{"compound": "β-gallia", "space_group": "No. 12", "system": "Sn-vacancy pair (Sn_Ga–V_Ga)", "method": "PBE0", "remark": "Sn_Ga–v_Ga(+2) can rearrange into a lower defect; the host may rearrange around Sn_Ga–v_Ga(+2); Sn_Ga–v_Ga can rearrange into a lower defect; v_Ga(+1) can rearrange into a lower defect; the host may rearrange around v_Ga(+1); v_Ga can rearrange into a lower defect", "binding energy (positive if they attract) (Sn_Ga(+1) + v_Ga(+1) → Sn_Ga–v_Ga(+2)) [eV]": 0.33}
{"compound": "BaBiSbO6", "space_group": "No. 163", "system": "Sn incorporated on the Bi sublattice (Sn_Bi)", "method": "r2SCAN with HSE06 band edges", "remark": "further charges may be stable", "zero phonon line (electron capture at charge 0) [eV]": 1.64, "relaxation energy (electron capture at charge 0) [eV]": 1.36, "mean phonon energy (electron capture at charge 0) [meV]": 55, "lower bound on the Huang Rhys factor (electron capture at charge 0)": 24.9, "classical barrier to nonradiative capture (electron capture at charge 0) [eV]": 0.01}
{"compound": "rhodium diarsenide", "space_group": "No. 14", "system": "S incorporated on the As sublattice (S_As), site 4e at 0.16 0.13 0.82, in the growth that favours it most", "method": "r2SCAN with HSE06 band edges", "remark": "further charges may be stable", "formation energy with Fermi level in mid gap [eV]": 0.60}
{"compound": "TiTaO4", "space_group": "I41md", "system": "(110) surface, ending in 2 O over TiTa", "method": "r2SCAN+U", "theoretical gap at face [eV]": 1.26}
{"compound": "RhSn2", "space_group": "I4/mcm", "system": "(110) surface, ending in half a plane of Sn over Sn", "method": "r²SCAN", "outer atoms move out from slab middle (Sn) [Å]": -0.09}
{"compound": "dibarium silicide", "space_group": "No. 62", "system": "neutral Ba monovacancy (V_Ba), site 4c at 0.02 0.25 0.17, Ba-rich", "method": "r²SCAN", "unrelaxed formation energy [eV]": 2.67, "change of net moment [μB]": 0.0}
{"compound": "beta-silver aluminum oxide", "system": "Ag monovacancy (V_Ag)", "method": "r2SCAN with HSE06 band edges", "remark": "further charges may be stable", "unpaired electrons (charge 0)": 1, "unpaired electrons (charge -1)": 0.00}
{"compound": "CaPtSb(001) surface", "space_group": "No. 62", "system": "top layer Ca, then PtSb", "method": "r²SCAN", "surface energy [J/m2]": 1.07}
{"compound": "Ag2CdSiO4(110) surface", "space_group": "No. 82", "system": "top layer a half-occupied layer of AgCd, then O, from the bulk band edges", "method": "r²SCAN", "ionization potential [eV]": 4.88}
{"compound": "ThOs2B2", "space_group": "Fddd", "system": "(001) surface, ending in Os over ThB2", "method": "r²SCAN", "work function [eV]": 3.46}
{"compound": "cubic trihafnium tetranitride", "system": "O incorporated on the N sublattice (O_N)", "method": "HSE", "transition level above valence band (+1/0) [eV]": 1.95, "transition level below conduction band (+1/0) [eV]": 0.00}
{"compound": "2H-copper scandium oxide", "space_group": "No. 194", "system": "Cu on the Sc site (Cu_Sc), in the growth that favours it most", "method": "r2SCAN with HSE06 band edges", "remark": "further charges may be stable", "formation energy with Fermi level in mid gap [eV]": 0.05}
{"compound": "MnP-type NiSi", "space_group": "Pnma", "system": "Ni and Si on each other's sites, charge: 0", "method": "r²SCAN", "energy to exchange two nearby atoms [eV]": 2.69}
{"compound": "MnCrGeO6", "space_group": "P42nm", "system": "(110) surface, ending in 3 O over Mn2Cr2Ge2O6, from the bulk band edges", "method": "r2SCAN+U", "electron affinity [eV]": 6.43}
{"compound": "ZB indium(III) arsenide", "system": "Bi incorporated on the In sublattice (Bi_In)", "method": "r2SCAN+rVV10 with HSE06 band edges", "remark": "further charges may be stable", "unpaired electrons (charge +2)": 0.00, "unpaired electrons (charge +1)": 1}
{"compound": "KPt2S3", "space_group": "R-3m", "system": "As on S's site", "method": "r2SCAN with HSE06 band edges", "unpaired electrons (charge +1)": 0.00, "unpaired electrons (charge 0)": 1, "unpaired electrons (charge -1)": 0.00}